With r²SCAN+rVV10 shifted to the HSE06 gap, we obtain for TaCu2AgSe4 in P-42m, No. 111 a refractive index at long wavelengths of 2.57, an electronic permittivity of 6.61, a refractive index at 589 nm of 2.79, a birefringence at long wavelengths of 0.093, a birefringence at 589 nm of 0.137 and an onset of direct absorption at 1 per μm of 3.04 eV.

With r2SCAN, we obtain for WZnMg2N4 in I-42m, No. 121 a bulk modulus of 141 GPa.

With r²SCAN+rVV10, we obtain for AlYSrSe4 in P21/m, No. 11 a mean Bader charge (Sr) of 1.56 e, a mean Bader charge (Y) of 1.99 e, a mean Bader charge (Al) of 2.25 e and a mean Bader charge (Se) of -1.45 e.

Calculations on C10H11N3O2 in P-1, No. 2 with r²SCAN+rVV10 yield a hole mass (at 16° from c) of 1.2 m_e and a hole mass (at 20° from the normal to the bc plane) of 3.3 m_e.